{"formula": "Ti3Co5Al2", "sg": "P4/mmm", "xc": "SevenNet-0 (machine-learned potential)", "formation enthalpy [eV atom⁻¹]": -0.6}
{"formula": "TaSnSSe3", "sg": "P3m1, trigonal", "xc": "rev-vdW-DF2", "formation enthalpy [eV atom⁻¹]": -0.6}
{"formula": "Sr2Ca2Si3GeN4", "sg": "Pm, monoclinic", "xc": "DFT-PBEsol", "formation enthalpy [eV atom⁻¹]": -0.8}
{"formula": "La2Cu2Zn", "sg": "Immm", "xc": "DFT (r2SCAN)", "formation enthalpy [eV atom⁻¹]": -0.2}
{"formula": "LiAgCuTaTe4", "sg": "P222, orthorhombic", "xc": "DFT (r2SCAN)", "formation enthalpy [eV atom⁻¹]": -0.5}
{"formula": "SnCd5SeTe5", "sg": "Pm, monoclinic", "xc": "PET-OMat-S (machine-learned potential)", "formation enthalpy [eV atom⁻¹]": -0.3}
{"formula": "Nb3BC3", "sg": "Imm2, orthorhombic", "xc": "hybrid DFT (HSE06)", "formation enthalpy [eV atom⁻¹]": -0.3}
{"formula": "Ti8Pb", "sg": "I4/mmm, tetragonal", "xc": "PET-MAD-S 1.6 (machine-learned potential)", "formation enthalpy [eV atom⁻¹]": -0.1}
{"formula": "Ni5Cu3", "sg": "Cmmm, orthorhombic", "xc": "SevenNet-0 (machine-learned potential)", "formation enthalpy [eV atom⁻¹]": 0.0}
{"formula": "K3Cl2Br", "sg": "P-3m1, trigonal", "xc": "PET-OMAD-S+D3(BJ) (machine-learned potential)", "formation enthalpy [eV atom⁻¹]": -2.1}
{"formula": "InGa4PAs4", "sg": "R3m, rhombohedral", "xc": "PET-OMAD-S (machine-learned potential)", "formation enthalpy [eV atom⁻¹]": -0.3}
{"formula": "ordered ZnSe0.5Te0.5", "sg": "Cm, monoclinic", "xc": "revTPSS", "remark": "doubtful: it includes the strain energy of another functional's geometry", "formation enthalpy [eV atom⁻¹]": -0.5}
{"formula": "Sc2CuAl3", "sg": "P3m1, trigonal", "xc": "DFT (r2SCAN)", "formation enthalpy [eV atom⁻¹]": -0.5}
{"formula": "Pt2Ni", "sg": "Cmcm, orthorhombic", "xc": "BLYP", "remark": "doubtful: it includes the strain energy of another functional's geometry", "formation enthalpy [eV atom⁻¹]": 0.0}
{"formula": "Mg2ZrSnN4", "sg": "P2/m, monoclinic", "xc": "PET-OMat-S (machine-learned potential)", "formation enthalpy [eV atom⁻¹]": -0.8}
{"formula": "NbPd2CoSi4", "sg": "Pm", "xc": "DFT (r2SCAN)", "formation enthalpy [eV atom⁻¹]": -0.4}